Simulation summary

formula & case & method & remark & result \\
\hline
C dangling bond bonded to three Si atoms near the interface between nitrided SiO$_{2}$ and the polar faces of 4H-SiC & 0.9 Å into the 4H-SiC from interface 2, the C face, (000-1), of 4H-SiC against nitrided SiO2, total charge 0, reaction: C• + H2 → C-H + H & r²SCAN & one path at one site in one model; the same calculation in HSE06 missed its lab check & initial-state energy on the reaction path, measured from the bare neutral dangling bond and isolated H$_{2}$ 0.62 eV; transition-state energy, E$_{TS}$, with the bare neutral dangling bond and H$_{2}$ in the gas phase as the energy zero 0.76 eV; relative energy of the final state (zero: separated neutral dangling bond and H$_{2}$ gas molecule) 0.67 eV; reaction energy from isolated reactants to isolated products 0.39 eV \\
protonolysis reaction NbF$_{5}$(g) + N$_{2}$H$_{4}$(g) → Nb(NH$_{2}$NH)F$_{4}$(g) + HF(g) & - & r2SCAN-D4//ωB97X-D3(BJ) & the same calculation in ωB97M-V missed its lab check on activation energies; the saddle lies below the separated products & enthalpy of the singlet transition state relative to the separated reactants at 298 K -0.2 kJ/mol \\
reaction TiCp(NH)Cl* → Ti(HCl)CpN* on N/Ti-terminated TiN(100) & - & RPBE//rev-vdW-DF2 & probably too high; only an estimate, as no saddle converged; the top lies below the separated reactants or products & forward barrier E$_{a}$,fwd, referenced to the adsorbed reactant 2.98 eV \\
gaseous Ti(CH2SiMe3)Cl3 & name: trichloro(trimethylsilylmethyl)titanium & ωB97X-D3(BJ) & - & centre-to-ligand Ti–C distance 1.981 Å; centre-to-ligand Ti–Cl distance 2.182 Å; C–Ti–Cl angle 106 deg; smallest ∠(Cl–Ti–Cl) 112 deg; ∠(Cl–Ti–Cl)_max 114 deg \\